First-principles data

## body-centered cubic mercury
r²SCAN results
bulk modulus K: 19 GPa
measured: Hg (solid, R-3m): bulk modulus = 38.2 GPa (solid, below room temperature)

## Ca$_4$Nb$_2$O$_9$ [P3c1], element: O
harmonic phonons in HSE06 (as a correction to r2SCAN's) results
lowest zone-center optical phonon frequency (HSE06, imaginary shown as negative): 82 cm⁻¹
ω$_{max}$(Γ) (HSE06, no LO-TO splitting): 827 cm⁻¹
lowest phonon frequency at cell-doubling wavevectors (HSE06, negative if imaginary): 44 cm⁻¹
HSE06 most negative phonon frequency (0 if no imaginary modes): 0 cm⁻¹
maximum phonon frequency (HSE06): 827 cm⁻¹
mean phonon wavenumber at the HSE06 level: 339 cm⁻¹

## KNaLi$_2$Mg$_2$Si$_2$S$_8$ [Pca2$_1$]
r2SCAN+rVV10 results
bulk modulus K: 30 GPa

## tungsten dinitride [Fd$\bar{3}$m]
r2SCAN with the gap of HSE06, with independent particles results
film k at 532 nm: 1.06
film n at 532 nm: 3.73